Calculated properties

SCAN run on L21 TiCu2Al, +1.5% uniaxial strain along [110] finished: DOS near EF (about ±0.2 eV) = 0.401 states/eV per atom, Fermi-surface average of vF = 5.303 10⁵ m/s
r2SCAN+SOC run on Zr2Ni2Sn (space group #65), -0.75% biaxial strain in the (010) plane finished: DOS near EF (about ±0.2 eV) = 0.561 states/eV per atom, strain energy = 1.492 meV atom⁻¹, ⟨σ∥⟩ (tension positive) = -1.824 GPa
PBEsol run on CaScS2 (space group #194) finished: DOS near EF (about ±0.2 eV) = 0.410 states/eV per atom, isotropic shear modulus μ (Hill approximation) = 52.49 GPa, Hill Young's modulus EH = 129.7 GPa, single-crystal elastic constant C11 = 143.4 GPa, single-crystal elastic constant C12 = 45.95 GPa, single-crystal elastic constant C13 = 50.45 GPa
GAM run on TiVAl2 (space group #123) finished: DOS near EF (about ±0.2 eV) = 0.757 states/eV per atom, Fermi-surface average of vF = 3.176 10⁵ m/s, direction-averaged Drude plasma frequency = 4.373 eV, free-carrier plasma energy in the ab plane = 4.075 eV, intraband plasma frequency ωp (E ∥ c) = 4.915 eV, ρ × λ (directional average) = 10.75 10⁻¹⁶ Ω m²
HISS run on Ca2Mg3Pd2 (space group #12) finished: DOS near EF (about ±0.2 eV) = 0.391 states/eV per atom
r2SCAN run on TaTiAu8 (space group #65) finished: DOS near EF (about ±0.2 eV) = 0.493 states/eV per atom
r2SCAN run on Al4N2PSb (space group #6), +1.5% uniaxial strain along [001], other dimensions held finished: DOS near EF (about ±0.2 eV) = 0.107 states/eV per atom, strain energy = 1.933 meV atom⁻¹, uniaxial stress (+ tensile, − compressive) = 2.536 GPa
r2SCAN run on Ti5Ir (space group #65) finished: DOS near EF (about ±0.2 eV) = 1.230 states/eV per atom, direction-averaged Drude plasma frequency = 3.588 eV, ρ × λ (directional average) = 10.42 10⁻¹⁶ Ω m²